Computed values

| formula | method | remark | k_terrace per path for hopping (T = 25 °C) [s⁻¹] | k_terrace per path for hopping (T = 100 °C) [s⁻¹] | k_terrace per path for hopping (T = 250 °C) [s⁻¹] |
|---|---|---|---|---|---|
| single Ni adatom at an A step (with a square microfacet) of Au(111) | transition-state theory on r2SCAN+rVV10 | this method missed its lab check on barriers | 4.2e+09 | 1.4e+10 | 5.6e+10 |